formula; symmetry; case; functional; remark; result
AlH(CH₃)₂ adsorbed on a RuAl(100) slab, Al-terminated and precovered with 2.5 EtCp per nm²; -; surface cell area 1.61 nm²; r²SCAN+rVV10//rev-vdW-DF2; "the search may have missed a lower arrangement of the layer; a rough estimate, and no saddle"; adlayer penetration energy, referenced to the gas-phase molecule 0.72 eV
strained Si pseudomorphic on Si₀.₇₅Ge₀.₂₅(001); -; "Si atom (bonded to 1 H at 1.60 Å and 3 Si at 2.33 to 2.35 Å; bonded to the added H; 7.3 Å into the Si0.75Ge0.25 from the other interface) at interstitial H (charge +1; 8.2 Å into the Si0.75Ge0.25 from the interface) in a stack"; HSE06; one small model of the interface; ground-state IAO charge of Si 0.22 e
Mo (bcc) sigma-5 (310)[001] symmetric tilt boundary containing As; -; most favorable interstitial site, 1 solute per 0.78 nm² of boundary; r2SCAN; this method missed its lab check; energy change on moving the solute from a substitutional site in bulk Mo to the segregation site -0.22 eV
adlayer of atomic F on Al-terminated D023-ZrAl₃(110); -; surface cell area 1.47 nm²; rev-vdW-DF2; lies above a mixture of thinner and denser layers in rev-vdW-DF2; "work function at an adsorbate density of 4.1 nm⁻² 4.42 eV; mean atoms-in-molecules (Bader) net charge per adsorbate at 4.1 per square nanometre -0.98 e; work function at an adsorbate density of 6.1 nm⁻² 4.62 eV; mean atoms-in-molecules (Bader) net charge per adsorbate at 6.1 per square nanometre -0.98 e"
amorphous indium gallium oxide with an atomic In:Ga ratio of 1:5; -; "O atom (bonded to 2 In and 1 Ga; 2.77 Å from the defect) at an O vacancy holding two H (charge 0; as two H on metals; the missing O was bonded to 3 Ga; nearest metals Ga at 2.0 Å, Ga at 2.1 Å, Ga at 2.5 Å, Ga at 3.4 Å and In at 3.5 Å)"; HSE06 on r²SCAN geometries; "such values missed their lab check; a learned potential made the glass; the sign means little, as η is near 1"; ¹⁷O NMR quadrupolar coupling parameter C_Q 5.14 MHz
bond-breaking step CH₃CH(CH₃)OH* → CH₃C(CH₃)OH* + hydrogen adatom on ruthenium (0001) with a preadsorbed CH₂CHCHCH₂ density of 2.0 nm⁻²; -; surface cell area 1.02 nm²; harmonic transition-state theory on r²SCAN+rVV10//rev-vdW-DF2; "the same calculation in rev-vdW-DF2 missed its lab check on clean surfaces' barriers; any barrier to entering the layer is left out; may be too fast, as any rise to the separated fragments isn't counted"; log10 of the reactive sticking probability at 300 °C, assuming no blocking by the layer -4.0
β-Ga₂O₃; #12; defect pair of Ga-site Al and Ga-site Li (Al_{Ga}–Li_{Ga}), charge 0, spin 1, on the Ga site with 4 O at a mean 1.84 Å and the Ga site with 6 O at a mean 2.00 Å, about C1 symmetry; DD-PBE0 on HSE06 geometries; -; "integrated spin density summed over all Al sites -0.01 electrons; integrated spin density summed over all Ga sites -0.03 electrons; integrated spin density summed over all Li sites -0.01 electrons; integrated spin density summed over all O sites 2.05 electrons"
o-phase Hf₀.₅Zr₀.₅O₂(100) on an amorphous SiO₂ layer; -; "O vacancy (charge +1; spin moment 1 μB; 4.5 Å into the orthorhombic Hf0.5Zr0.5O2 from the interface; nearest its centre are Zr at 2.2 Å, Hf at 2.2 Å and Hf at 2.4 Å) in a stack"; PBEsol on HSE06 geometries; "atoms' shifts narrowly missed their lab check; one small model of the interface; the alloy is an ordered stand-in"; "change in initial-state Zr 3d binding energy caused by the defect at one atom 2.2 Å from its centre 0.06 eV; change in initial-state Hf 4f binding energy caused by the defect at one atom 2.2 Å from its centre 0.25 eV; change in initial-state Hf 4f binding energy caused by the defect at one atom 2.4 Å from its centre 0.04 eV; change in initial-state O 1s binding energy caused by the defect at one atom 2.4 Å from its centre 0.32 eV; defect-induced O 1s core-level binding energy shift (initial-state approximation, mean of 4 atoms at 2.7 Å from the defect centre, lower-valued of 2 groups there) 0.21 eV; change in O 1s binding energy on introducing the defect (initial-state model, single atom, higher in value of 2 kinds of site 2.7 Å from the defect centre) 0.28 eV"
tetragonal AlGaSb₂; #115; Al-site Pd (Pd_{Al}), ordered alloy, elemental reference states for all atomic chemical potentials; r²SCAN+rVV10 with HSE06 band edges; not checked against measurements; "defect formation enthalpy with the Fermi energy at midgap 1.57 eV; stable charge state q at midgap E_F -1 e"
gas-phase protolysis Ir(CH2CHCHCH2)Cp + HCOOH → Ir(CH2CHCHCH2)(HCOO) + CpH; -; -; transition-state theory with Eckart tunneling on ωB97M-V//ωB97X-D3(BJ); this method missed its lab check on rates; "log10 of the per-collision reaction probability at 100 °C in the high-pressure limit -25.1; log10 of the per-collision reaction probability at 200 °C in the high-pressure limit -21.0; log10 of the per-collision reaction probability at 300 °C in the high-pressure limit -18.2; log10 of the per-collision reaction probability at 400 °C in the high-pressure limit -16.3"
wurtzite GaN; P63mc; Li on Ga's site next to P on N's site, charge -2, atom: Li with 3 N at 2.00 Å and 1 P at 2.23 Å, part of the defect; HSE06 ΔSCF on r²SCAN geometries; such values missed their lab check, which had only other elements; Li 1s XPS chemical shift vs. Li on the Ga site (q = -2) -0.02 eV
trigonal Al₃Ni₂; #164; vacancy-assisted Re migration, Al-site substitutional–vacancy pair, vacancy also on the Al site; RPBE on r²SCAN geometries; "not checked against measurements; the host rearranges differently round the pair and the lone vacancy; in the lowest pair an atom of Ni has filled the Al vacancy and left its own site empty"; vacancy–solute binding energy, positive for attraction 0.29 eV
a-InGaZnO₄ surface at a coverage of 6.9 OH/nm²; -; band of the torsion of OH bonded to Ga (one mode per cell) at the reacting site before the step O-H* + MoO2Cl2 → O-MoO2Cl* + HCl, cell area 1.2 nm²; r²SCAN+rVV10; "such values missed their lab check in r2SCAN+rVV10; one small patch, and a learned potential made the glass"; "ν̃_harm 522 cm-1; harmonic vibrational frequency upon H-to-D isotopic substitution 381 cm-1"
a-Ta₂O₅ surface, OH coverage 4.7 nm⁻²; -; "reaction O-H* + O-Zr(NEtMe)3* → (O)2Zr(NEtMe)2* + HNEtMe (later ligand exchange; following O-H* + Zr(NEtMe)4 → O-Zr(NEtMe)3* + HNEtMe; the grafted Zr is bonded to one O and one OH of the surface), 1.27 nm² surface cell"; rev-vdW-DF2//r²SCAN+rVV10; "not checked against measurements; may be largely strain; one patch of a glass that a learned potential made"; "reaction energy to the separated products -0.05 eV; ΔE(ads. products), pre-desorption reaction energy -1.03 eV; product desorption energy 0.98 eV"
chlorinated α-Al₂O₃(0001), with 5.1 terminal Cl and 5.1 bridging OH per nm²; -; "Si atom (in SiH3; bonded to 3 H, and to 3 O of the surface) of the adsorbed product of the step O-H* + SiH3(NiPr2) → O-SiH3* + HNiPr2, 0.73 nm⁻² coverage"; HSE06 ΔSCF on r²SCAN+rVV10 geometries; "not checked against measurements; the product may have lower forms"; shift in Si 2p3/2 binding energy from that of Si bonded to 3 H and N in SiH₃(NiPr₂) vapor 2.04 eV
P_Si + H near the Al₂O₃/Si(001) interface; -; 3.2 Å beneath the top (001) surface of Si in contact with Al₂O₃, interface 1; TASK; "one site in one model; one charge is only metastable; the passivant doesn't stay bonded at the defect; the same calculation in HSE06 missed its lab check"; "+2/+1 CTL with respect to the VBM of Si -0.06 eV; +2/0 CTL with respect to the VBM of Si -0.10 eV; +1/0 CTL with respect to the VBM of Si -0.14 eV"
HCOOH* → HCO* + OH* on the Ir(111) surface with 1.2 (EtCp) nm⁻² preadsorbed; -; surface cell area 1.61 nm²; rev-vdW-DF2; not checked against measurements; ΔE of reaction with adsorbates at infinite separation 0.00 eV
orthorhombic HfO₂; #29; defect pair of Hf-site Al and Hf-site Y (Al_{Hf}–Y_{Hf}), charge -1, spin 1/2, about C1 symmetry, nucleus: Y with 7 O at 2.13 to 2.56 Å, part of the defect, 2.56 Å from the atom with the most spin; PBEsol on HSE06 geometries; "this charge is never the stable one; the electron may be partly the host's own; the isotropic part lacks core polarization"; "⁸⁹Y Fermi contact coupling a_iso 0.37 MHz; ⁸⁹Y uniaxial hyperfine constant (A∥ − a_iso)/2 -1.05 MHz"
Ru/o-ZrO₂/Ru stack in short circuit ((111)-oriented Pca2_1 film, (0001)-oriented metal); -; 6 cation planes thick, hcp Ru strained to fit the film, abrupt single-domain model, polarization counted from cubic fluorite, with 1/2 F added for each outermost cation at its top interface, polarized toward the top interface; PBEsol on r²SCAN+rVV10 geometries; "not checked against measurements; rough, as the potential in the film isn't linear; the film became distorted at an interface"; out-of-plane electric field in the film (negative when opposite to the polarization) 1.2 MV/cm
cubic O₃Y₂; #206; Y-site Sc (Sc_{Y}), ground-state configuration in each charge state; HSEsol; not checked against measurements; "defect relaxation volume for q = 0 -7.7 Å^3; dE_f/dε for biaxial strain in the (001) plane, tension positive, q = 0 74 meV/%; rate of change of the formation energy with uniaxial-stress tensile strain along [110], q = 0, lowest value over orientations 22 meV/%; maximum ∂E_form/∂ε over orientations, uniaxial tension along [110] with lateral relaxation, charge state 0 38 meV/%"
orthorhombic Si₂Ti; #63; In interstitial (Inᵢ); optB86b-vdW on r²SCAN geometries; "not checked against measurements; a lower, disordered structure isn't counted; it pushes an atom of Si off its site"; solution energy of In relative to bulk In 5.73 eV
shorted capacitor of tetragonal (P4mm) BaTiO3 (001) on SrO-ended SrRuO3(001) and under TiN(001); -; 17 cation planes thick, ending in TiO2, cubic perovskite SrRuO3 and rock-salt TiN strained to fit the film, abrupt single-domain model, polarized away from the top interface, reached by spontaneous reversal from the opposite polarity; PBEsol with a finer k-mesh on r²SCAN+rVV10 geometries; "the same calculation in HSE06 missed its lab check; the top electrode is strained by up to 6.1%; sensitive to spin; carriers spilled into the film in r2SCAN+rVV10, so barriers and fields reflect a pinned band edge, not the interface"; "E_C − E_F at the interface that the polarisation points away from -0.01 eV; Schottky barrier for electrons Φ_Bn (P toward the contact) 0.05 eV; hole barrier height for polarization directed away from the interface 1.83 eV; hole Schottky barrier height with polarization pointing toward the interface 1.78 eV"
bare Ag(111) substrate; -; ordered monolayer of the phosphonic acid C11H25O3P (R-PO(OH)2 → RPO3H* + ½ H2, R = undecyl), surface density 3.47 molecules per nm², 1 in each cell; rev-vdW-DF2; "this kind of calculation missed its lab check; such changes were mostly too negative"; ΔΦ -0.52 eV
gas-phase protolysis Rh(acac)(cod) + (CH3)2NNH2 → Rh(CH3N(CH3)NH)(cod) + Hacac; -; Hacac: acetylacetone (enol), acac: acetylacetonate, cod: 1,5-cyclooctadiene; r²SCAN-D4//ωB97X-D3(BJ); "the same calculation in ωB97M-V missed its lab check on activation energies; the saddle lies below the separated products"; activation enthalpy ΔH‡ at 298 K for the singlet pathway from isolated reactants 68.2 kJ/mol
the reaction SiHOCH3* → CH3O* + SiH* on Si-terminated ZrSi2(021) (axes c < a < b); -; -; rev-vdW-DF2; this method missed its lab check; reaction barrier measured from the adsorbed reactant 0.49 eV
MoSi2; I4/mmm; Zr migration by the vacancy mechanism, on Mo's site, paired with a vacancy of Mo, rich limits set by the pure elements or spontaneous vacancies, ignoring other compounds; r2SCAN; "this method missed its lab check; may not be converged with the cell's size; an upper bound; diffusion in real samples may be far faster"; "Q with thermal equilibrium vacancies (Mo-rich limit) 10.02 eV; Q with thermal equilibrium vacancies (Si-rich limit) 8.61 eV"
dissociation of adsorbed Co(CH₂CHCH₂)(CO)₃ into adsorbed Co(CH₂CHCH)(CO)₃ and H on the Cl-covered, Si-terminated CoSi₂(111) surface (8.1 Cl nm⁻²); -; surface cell area 1.49 nm²; RPBE//rev-vdW-DF2; "the surface itself rearranges; the barrier may be too high, as the path starts above the reactants' lowest state; the layer rearranges into a higher form than its reference, and a lower one may exist; the reactant is unbound in this method, so this means little"; reaction barrier measured from the adsorbed reactant 3.26 eV
Pca2₁ HfO₂ with Mg on 3.12% and Mo on 3.12% of the cation sites; -; cell and ions relaxed to zero stress, single Hf₃₀MgMoO₆₄ SQS cell; r²SCAN+rVV10; not checked against measurements; one third of the trace of the optical dielectric tensor 4.85
the aqueous cleavage of the Si-Ge bond of Si(GeH3)(OH)2-GeH3 (a cluster model of SiGe) by HF2⁻; -; 1 further explicit water, etchant at 1 mol/L, associative path; ωB97M-V/C-PCM//B3LYP-D4; "this method missed its lab check; with so few waters the separated reactants lie too high, so the etchant seems too reactive"; Gibbs free energy of the product complex relative to the separated reactants at 25 °C -86.6 kJ/mol
5-atom antimony cluster adsorbed on the hydrogen-passivated 4H-SiC(0001) surface (one H per outermost Si); -; lowest-energy structure found, unreacted with the surface; PBEsol; the same calculation in r2SCAN+rVV10 missed its lab check; "cluster binding energy per atom with respect to atoms in vacuum (> 0 if bound) 2.49 eV; energy required to break up into separate 3- and 2-atom clusters on the surface 2.62 eV"
(2×1)-reconstructed Si(100) surface with each dimer atom capped by one H; -; "surface Si atom (bonded to 3 Si, and to C of the adsorbate; level with the adsorbate-free surface's top heavy atom) beside the adsorbed product of the step Si-H* + CoCp2 → Si-C5H5* + CoH(C5H5), 0.85 nm⁻² coverage"; r²SCAN+rVV10; the product may have lower forms; "shortest Si-Si bond distance 2.36 Å; maximum Si–Si bond length 2.40 Å; surface–adsorbate Si–C bond length 1.93 Å"
TS geometry for migration of atomic fluorine into the NiSi₂(111) surface terminated by Si; -; F overlayer of areal density 9.8 nm⁻² (5 atoms per cell), most weakly held atom between its optimal sites on the surface and no more than 2.58 Å beneath it, remainder left adsorbed; rev-vdW-DF2; the saddle leads to a state with another adatom moved; "lower of the two F vibrational frequencies perpendicular to the path (host atoms fixed) 197 cm-1; F local vibrational mode (LVM) frequency, higher of two normal to the migration path, host frozen 367 cm-1"